Computed values

## a-In–Ga–Zn–O with cation ratio In:Ga:Zn = 1:1:2, Zn atom (neighbours O at 1.95, 1.98, 2.04 and 2.05 Å; nearest metal Zn at 2.91 Å; 2.74 Å from the defect) at interstitial H (charge 0; as H on metal; nearest metals Zn at 1.8 Å, Zn at 2.4 Å, Zn at 2.4 Å, Zn at 2.7 Å and Zn at 3.1 Å)
LAK on r²SCAN geometries results
remark: a learned potential made the glass; this form is never the stable one in HSE06
atomic s spin population ρ_s in the PAW sphere: -0.002 electrons
p-projected spin density integrated over the atomic PAW sphere: -0.002 electrons
d-projected spin population within the atomic PAW sphere: 0.001 electrons

## a-InGaO (In:Ga = 1:5), H atom (neighbours Ga at 1.65 Å (which has 4 O), Ga at 2.05 Å (5 O); nearest O at 2.52 and 2.62 Å) at an O vacancy holding one H (charge 0; as H on metal; the missing O was bonded to 3 Ga; nearest metals Ga at 1.8 Å, Ga at 2.0 Å, Ga at 2.7 Å, Ga at 3.1 Å and Ga at 3.4 Å)
LAK on r²SCAN geometries results
remark: a learned potential made the glass; this form is never the stable one in HSE06
atomic s spin population ρ_s in the PAW sphere: 0.002 electrons

## amorphous Ga2O3, O atom (neighbours Ga at 1.84 Å (which has 4 O), Ga at 1.90 Å (5 O), Ga at 1.94 Å (3 O); 2.7 Å from the defect) at an O vacancy (charge +1; the missing O was bonded to 3 Ga; nearest metals Ga at 1.9 Å, Ga at 2.2 Å, Ga at 2.6 Å, Ga at 2.7 Å and Ga at 2.9 Å)
DFT-r2SCAN results
remark: a learned potential made the glass; this form is never the stable one in HSE06
atomic s spin population ρ_s in the PAW sphere: 0.014 electrons
p-projected spin density integrated over the atomic PAW sphere: 0.048 electrons

## amorphous InGaZnO4 (a-InGaZnO4), In atom (neighbours O at 2.06, 2.12, 2.15, 2.20 and 2.31 Å; nearest metal In at 3.27 Å; 4.99 Å from the defect) at an O vacancy (charge +1; the missing O was bonded to 1 In and 3 Zn; nearest metals Zn at 1.9 Å, Zn at 2.0 Å, In at 2.2 Å, Zn at 2.4 Å and Ga at 3.4 Å)
HSE06 on r²SCAN geometries results
remark: a learned potential made the glass; it may ionize in a larger cell; this form is never the stable one in HSE06
atomic s spin population ρ_s in the PAW sphere: 0.008 electrons
p-projected spin density integrated over the atomic PAW sphere: 0.002 electrons
d-projected spin population within the atomic PAW sphere: 0.000 electrons

## amorphous Ga-Zn oxide (Ga:Zn = 5:1), O atom (neighbours Ga at 1.78 Å (which has 4 O), Ga at 1.82 Å (4 O); 2.51 Å from the defect) at an O vacancy holding two H (charge +1; as unbonded H and H on metal; the missing O was bonded to 3 Ga; nearest metals Ga at 1.7 Å, Ga at 2.1 Å, Ga at 2.5 Å, Ga at 3.0 Å and Ga at 3.4 Å)
LAK on r²SCAN geometries results
remark: a learned potential made the glass; this form is never the stable one in HSE06
atomic s spin population ρ_s in the PAW sphere: 0.002 electrons
p-projected spin density integrated over the atomic PAW sphere: 0.070 electrons

## amorphous In-Ga-Zn oxide (In:Ga:Zn = 2:1:2), O atom (neighbours In at 2.07 Å (which has 5 O), In at 2.07 Å (4 O), In at 2.09 Å (6 O); 3.92 Å from the defect) at an O vacancy holding one H (charge 0; as H on metal; the missing O was bonded to 1 In, 1 Ga and 1 Zn; nearest metals Ga at 1.8 Å, Zn at 1.9 Å, In at 2.7 Å, Zn at 3.0 Å and Zn at 3.3 Å)
DFT-r2SCAN results
remark: a learned potential made the glass; it may ionize in a larger cell; this form is never the stable one in HSE06
atomic s spin population ρ_s in the PAW sphere: 0.006 electrons
p-projected spin density integrated over the atomic PAW sphere: 0.047 electrons

## a-GaZnO (Ga:Zn = 1:1), H atom (neighbours Zn at 1.68 Å (which has 3 O), Ga at 2.08 Å (4 O); nearest O at 2.41 and 2.53 Å; H at 1.52 Å) with the most spin in its sphere at an O vacancy holding two H (charge +1; as two H on metals; the missing O was bonded to 2 Ga and 1 Zn; nearest metals Ga at 2.0 Å, Zn at 2.0 Å, Ga at 2.4 Å, Zn at 3.1 Å and Ga at 3.2 Å)
LAK on r²SCAN geometries results
remark: a learned potential made the glass; the structure isn't a minimum in HSE06; this form is never the stable one in HSE06
atomic s spin population ρ_s in the PAW sphere: 0.157 electrons

## a-In–Ga–Zn–O with cation ratio In:Ga:Zn = 1:3:2, H atom (neighbours Ga at 1.62 Å (which has 3 O), Ga at 1.84 Å (3 O); nearest O at 2.83 and 2.90 Å) at an O vacancy holding one H (charge 0; as H on metal; the missing O was bonded to 2 Ga and 1 Zn; nearest metals Ga at 1.8 Å, Ga at 1.9 Å, Zn at 2.6 Å, Ga at 3.5 Å and Zn at 3.6 Å)
DFT-r2SCAN results
remark: a learned potential made the glass; this form is never the stable one in HSE06
atomic s spin population ρ_s in the PAW sphere: 0.003 electrons

## a-InZnO (In:Zn = 2:1), In atom (neighbours O at 2.08, 2.08, 2.09 and 2.16 Å; nearest metal In at 3.17 Å; 2.12 Å from the defect) at an O vacancy (charge +1; the missing O was bonded to 3 In; nearest metals In at 1.9 Å, In at 2.1 Å, In at 2.2 Å, Zn at 3.5 Å and Zn at 3.6 Å)
LAK on r²SCAN geometries results
remark: a learned potential made the glass; the structure isn't a minimum in HSE06; it may ionize in a larger cell; this form is never the stable one in HSE06
atomic s spin population ρ_s in the PAW sphere: 0.016 electrons
p-projected spin density integrated over the atomic PAW sphere: 0.011 electrons
d-projected spin population within the atomic PAW sphere: 0.006 electrons

## a-InZnO (In:Zn = 1:3), In atom (neighbours O at 2.03, 2.09, 2.12, 2.24 and 2.26 Å; nearest metal Zn at 3.01 Å; 3.2 Å from the defect) at interstitial H (charge 0; as H on metal; nearest metals Zn at 1.8 Å, Zn at 2.0 Å, In at 2.3 Å, In at 3.0 Å and Zn at 3.1 Å)
DFT-r2SCAN results
remark: a learned potential made the glass; the structure isn't a minimum in HSE06; this form is never the stable one in HSE06
atomic s spin population ρ_s in the PAW sphere: -0.002 electrons
p-projected spin density integrated over the atomic PAW sphere: -0.001 electrons
d-projected spin population within the atomic PAW sphere: 0.000 electrons

## a-InZnO (In:Zn = 1:1), In atom (neighbours O at 2.11, 2.21, 2.22, 2.51 and 2.60 Å; nearest metal Zn at 3.08 Å; 1.88 Å from the defect) with the most spin in its sphere at an O vacancy (charge +1; the missing O was bonded to 4 In; nearest metals In at 1.9 Å, In at 2.2 Å, In at 2.7 Å, In at 2.7 Å and Zn at 3.1 Å)
HSE06 on r²SCAN geometries results
remark: a learned potential made the glass; it may ionize in a larger cell; this form is never the stable one in HSE06
atomic s spin population ρ_s in the PAW sphere: 0.139 electrons
p-projected spin density integrated over the atomic PAW sphere: 0.052 electrons
d-projected spin population within the atomic PAW sphere: 0.005 electrons

## a-In–Ga–Zn–O with cation ratio In:Ga:Zn = 3:2:1, In atom (neighbours O at 2.04, 2.07, 2.14 and 2.14 Å; H at 2.43 Å; nearest metal Ga at 3.25 Å; 2.43 Å from the defect) at interstitial H (charge 0; as H on metal; nearest metals Ga at 1.9 Å, In at 2.4 Å, In at 2.5 Å, In at 2.6 Å and Ga at 2.9 Å)
LAK on r²SCAN geometries results
remark: a learned potential made the glass; this form is never the stable one in HSE06
atomic s spin population ρ_s in the PAW sphere: -0.005 electrons
p-projected spin density integrated over the atomic PAW sphere: -0.005 electrons
d-projected spin population within the atomic PAW sphere: 0.002 electrons

## a-GaZnO (Ga:Zn = 1:5), O atom (neighbours Zn at 1.94 Å (which has 3 O), Zn at 2.01 Å (5 O), Zn at 2.01 Å (4 O), Zn at 2.06 Å (4 O); 2.79 Å from the defect) at an O vacancy (charge +1; the missing O was bonded to 4 Zn; nearest metals Zn at 1.8 Å, Zn at 1.9 Å, Zn at 2.4 Å, Zn at 3.0 Å and Zn at 3.1 Å)
DFT-r2SCAN results
remark: a learned potential made the glass; this form is never the stable one in HSE06
atomic s spin population ρ_s in the PAW sphere: 0.004 electrons
p-projected spin density integrated over the atomic PAW sphere: 0.046 electrons

## amorphous In-Ga-Zn oxide (In:Ga:Zn = 5:1:6), O atom (neighbours Zn at 2.00 Å (which has 4 O), In at 2.11 Å (5 O), In at 2.17 Å (5 O), In at 2.26 Å (4 O); 2.55 Å from the defect) at an O vacancy holding one H (charge 0; as H on metal; the missing O was bonded to 2 In and 2 Zn; nearest metals In at 1.8 Å, In at 2.0 Å, In at 2.5 Å, Zn at 2.5 Å and Zn at 2.8 Å)
DFT-r2SCAN results
remark: a learned potential made the glass; it may ionize in a larger cell; this form is never the stable one in HSE06
atomic s spin population ρ_s in the PAW sphere: 0.004 electrons
p-projected spin density integrated over the atomic PAW sphere: 0.043 electrons

## a-In–Ga–Zn–O with cation ratio In:Ga:Zn = 1:4:1, In atom (neighbours O at 2.17, 2.19, 2.21, 2.29, 2.29 and 2.34 Å; nearest metal Ga at 3.18 Å; 2.3 Å from the defect) at an O vacancy holding one H (charge 0; as H on metal; the missing O was bonded to 1 In, 2 Ga and 1 Zn; nearest metals Ga at 1.8 Å, Zn at 2.1 Å, In at 2.3 Å, Ga at 2.5 Å and Ga at 3.5 Å)
DFT-r2SCAN results
remark: a learned potential made the glass; it may ionize in a larger cell; this form is never the stable one in HSE06
atomic s spin population ρ_s in the PAW sphere: 0.009 electrons
p-projected spin density integrated over the atomic PAW sphere: 0.002 electrons
d-projected spin population within the atomic PAW sphere: 0.000 electrons

## a-In–Ga–Zn–O with cation ratio In:Ga:Zn = 1:3:6, O atom (neighbours Ga at 1.82 Å (which has 3 O), Zn at 1.88 Å (3 O), Zn at 1.94 Å (4 O); 3.16 Å from the defect) at an O vacancy holding one H (charge 0; as H on metal; the missing O was bonded to 1 Ga and 3 Zn; nearest metals Ga at 1.8 Å, Zn at 1.9 Å, Zn at 2.4 Å, Zn at 2.7 Å and Ga at 2.9 Å)
HSE06 on r²SCAN geometries results
remark: a learned potential made the glass; it may ionize in a larger cell; this form is never the stable one in HSE06
atomic s spin population ρ_s in the PAW sphere: 0.009 electrons
p-projected spin density integrated over the atomic PAW sphere: 0.068 electrons

## a-In–Ga–Zn–O with cation ratio In:Ga:Zn = 2:3:1, Ga atom (neighbours O at 1.81, 1.82 and 1.83 Å; nearest metal Ga at 2.75 Å; 1.76 Å from the defect) at an O vacancy (charge +1; the missing O was bonded to 2 Ga and 1 Zn; nearest metals Ga at 1.8 Å, Ga at 1.8 Å, Zn at 2.7 Å, Ga at 3.5 Å and Zn at 3.5 Å)
DFT-r2SCAN results
remark: a learned potential made the glass; this form is never the stable one in HSE06
atomic s spin population ρ_s in the PAW sphere: 0.033 electrons
p-projected spin density integrated over the atomic PAW sphere: 0.073 electrons
d-projected spin population within the atomic PAW sphere: 0.015 electrons

## a-GaZnO (Ga:Zn = 2:1), Ga atom (neighbours O at 1.82, 1.86 and 1.94 Å; nearest metal Zn at 2.96 Å; 1.9 Å from the defect) with the most spin in its sphere at an O vacancy (charge +1; the missing O was bonded to 2 Ga and 1 Zn; nearest metals Ga at 1.9 Å, Zn at 2.0 Å, Ga at 2.2 Å, Ga at 3.2 Å and Ga at 3.5 Å)
LAK on r²SCAN geometries results
remark: a learned potential made the glass; this form is never the stable one in HSE06
atomic s spin population ρ_s in the PAW sphere: 0.144 electrons
p-projected spin density integrated over the atomic PAW sphere: 0.122 electrons
d-projected spin population within the atomic PAW sphere: 0.003 electrons

## a-In–Ga–Zn–O with cation ratio In:Ga:Zn = 1:2:1, In atom (neighbours O at 2.10, 2.11, 2.12, 2.16 and 2.21 Å; nearest metal Zn at 2.92 Å; 2.45 Å from the defect) at an O vacancy (charge +1; the missing O was bonded to 1 In, 2 Ga and 1 Zn; nearest metals Ga at 1.8 Å, Zn at 2.3 Å, Ga at 2.4 Å, In at 2.5 Å and Ga at 3.6 Å)
DFT-r2SCAN results
remark: a learned potential made the glass; this form is never the stable one in HSE06
atomic s spin population ρ_s in the PAW sphere: 0.003 electrons
p-projected spin density integrated over the atomic PAW sphere: 0.002 electrons
d-projected spin population within the atomic PAW sphere: 0.003 electrons

## amorphous In-Ga oxide (In:Ga = 3:1), In atom (neighbours O at 2.07, 2.12, 2.17, 2.27 and 2.30 Å; nearest metal Ga at 3.10 Å; 4.79 Å from the defect) at an O vacancy (charge +1; the missing O was bonded to 2 In and 1 Ga; nearest metals Ga at 1.8 Å, In at 2.5 Å, In at 2.6 Å, Ga at 2.9 Å and In at 3.6 Å)
DFT-r2SCAN results
remark: a learned potential made the glass; it may ionize in a larger cell; this form is never the stable one in HSE06
atomic s spin population ρ_s in the PAW sphere: 0.002 electrons
p-projected spin density integrated over the atomic PAW sphere: 0.001 electrons
d-projected spin population within the atomic PAW sphere: 0.001 electrons

## a-In–Ga–Zn–O with cation ratio In:Ga:Zn = 4:2:3, O atom (neighbours Ga at 1.87 Å (which has 3 O), Zn at 1.97 Å (4 O), Zn at 2.01 Å (4 O), In at 2.44 Å (6 O); 2.86 Å from the defect) at an O vacancy (charge +1; the missing O was bonded to 1 In, 1 Ga and 1 Zn; nearest metals Ga at 1.7 Å, In at 2.3 Å, Zn at 2.4 Å, In at 2.9 Å and Zn at 3.2 Å)
DFT-r2SCAN results
remark: a learned potential made the glass; it may ionize in a larger cell; this form is never the stable one in HSE06
atomic s spin population ρ_s in the PAW sphere: 0.005 electrons
p-projected spin density integrated over the atomic PAW sphere: 0.049 electrons

## a-In–Ga–Zn–O with cation ratio In:Ga:Zn = 5:1:3, O atom (neighbours In at 2.15 Å (which has 5 O), In at 2.18 Å (5 O), Zn at 2.21 Å (5 O), In at 2.32 Å (5 O), In at 2.58 Å (6 O); 2.78 Å from the defect) at an O vacancy (charge +1; the missing O was bonded to 2 In and 2 Zn; nearest metals Zn at 1.7 Å, In at 2.1 Å, In at 2.2 Å, Zn at 2.9 Å and Zn at 3.4 Å)
HSE06 on r²SCAN geometries results
remark: a learned potential made the glass; the structure isn't a minimum in HSE06; it may ionize in a larger cell; this form is never the stable one in HSE06
atomic s spin population ρ_s in the PAW sphere: 0.006 electrons
p-projected spin density integrated over the atomic PAW sphere: 0.051 electrons

## amorphous In-Ga-Zn oxide (In:Ga:Zn = 3:1:1), In atom (neighbours O at 2.12, 2.15, 2.15, 2.17 and 2.34 Å; nearest metal In at 3.13 Å; 2.12 Å from the defect) with the most spin in its sphere at an O vacancy (charge +1; the missing O was bonded to 3 In and 1 Zn; nearest metals In at 2.1 Å, In at 2.3 Å, Zn at 2.6 Å, In at 2.7 Å and Zn at 2.9 Å)
HSE06 on r²SCAN geometries results
remark: a learned potential made the glass; it may ionize in a larger cell; this form is never the stable one in HSE06
atomic s spin population ρ_s in the PAW sphere: 0.056 electrons
p-projected spin density integrated over the atomic PAW sphere: 0.027 electrons
d-projected spin population within the atomic PAW sphere: 0.007 electrons

## a-GaZnO (Ga:Zn = 1:2), Zn atom (neighbours O at 1.90, 1.95 and 1.99 Å; nearest metal Zn at 2.67 Å; 1.75 Å from the defect) with the most spin in its sphere at an O vacancy (charge +1; the missing O was bonded to 4 Zn; nearest metals Zn at 1.7 Å, Zn at 1.7 Å, Zn at 2.2 Å, Zn at 3.2 Å and Zn at 3.3 Å)
DFT-r2SCAN results
remark: a learned potential made the glass; the structure isn't a minimum in HSE06; this form is never the stable one in HSE06
atomic s spin population ρ_s in the PAW sphere: 0.064 electrons
p-projected spin density integrated over the atomic PAW sphere: 0.070 electrons
d-projected spin population within the atomic PAW sphere: 0.006 electrons